{"compound": "WC-type molybdenum monocarbide(112̄0) slab", "system": "8.7 Å film", "method": "PET-OMat-S (machine-learned potential)", "γ_surf [J/m2]": 3.45}
{"compound": "TaMoGe₂Si₂(100) slab", "space_group": "C2/m, no. 12", "system": "4.1 Å film", "method": "SevenNet-l3i5 (machine-learned potential)", "γ_surf [J/m2]": 0.86}
{"compound": "manganese bismuth(112̄0) slab", "space_group": "P6₃/mmc, no. 194", "system": "6.5 Å film", "method": "LDA", "remark": "doubtful: it includes the strain energy of another functional's geometry", "γ_surf [J/m2]": 1.05}
{"compound": "ordered Ge₀.₅Si₀.₅O₂(110) slab", "space_group": "C222₁, no. 20", "system": "10.0 Å film", "method": "LDA", "remark": "doubtful: it includes the strain energy of another functional's geometry", "γ_surf [J/m2]": 0.97}
{"compound": "TaW(010) slab", "space_group": "Cmmm, no. 65", "system": "11.5 Å film", "method": "PET-MAD-S 1.6 (machine-learned potential)", "γ_surf [J/m2]": 2.91}
{"compound": "VMoN₂(101̄0) slab", "space_group": "P3̄m1, no. 164", "system": "9.6 Å film", "method": "r2SCAN+rVV10", "remark": "doubtful: it includes the strain energy of another functional's geometry", "γ_surf [J/m2]": 2.61}
{"compound": "LiFeP", "space_group": "P4/nmm", "system": "(100) surface, 7.3 Å film", "method": "PET-OMat-S (machine-learned potential)", "γ_surf [J/m2]": 1.51}
{"compound": "Cd₅HgSe₃Te₃(010) slab", "space_group": "Cm, no. 8", "system": "6.7 Å film", "method": "PBEsol", "γ_surf [J/m2]": 0.31}
{"compound": "rock-salt lithium hydride(001) slab", "system": "22.1 Å film", "method": "RPBE", "γ_surf [J/m2]": 0.23}
{"compound": "TaWMo", "space_group": "Fmm2", "system": "(010) surface, 11.5 Å film", "method": "PBE", "γ_surf [J/m2]": 2.81}
{"compound": "magnesium metavanadate(010) slab", "space_group": "C2/m, no. 12", "system": "6.9 Å film", "method": "r2SCAN", "γ_surf [J/m2]": 0.57}
{"compound": "ZrCuSiP(100) slab", "space_group": "P4/nmm, no. 129", "system": "3.6 Å film", "method": "PET-MAD-S 1.6 (machine-learned potential)", "γ_surf [J/m2]": 1.55}
{"compound": "ordered AlP₀.₅As₀.₂₅Sb₀.₂₅(010) slab", "space_group": "Cm, no. 8", "system": "10.1 Å film", "method": "PBE+D3(BJ)", "remark": "doubtful: it includes the strain energy of another functional's geometry", "γ_surf [J/m2]": 0.88}
{"compound": "TiGeO₄(100) slab", "space_group": "Cmmm, no. 65", "system": "12.8 Å film", "method": "PBEsol", "γ_surf [J/m2]": 0.64}
{"compound": "wurtzite zinc(II) selenide(101̄0) slab", "system": "13.8 Å film", "method": "WC", "remark": "doubtful: it includes the strain energy of another functional's geometry", "γ_surf [J/m2]": 0.43, "expt.": "ZnSe (F-43m): surface energy = 0.6 J/m² ((110) face, fracture energy, fracture experiments)"}
{"compound": "lithium hexafluorotitanate(001) slab", "space_group": "P4₂/mnm, no. 136", "system": "4.5 Å film", "method": "SevenNet-l3i5 (machine-learned potential)", "γ_surf [J/m2]": 0.27}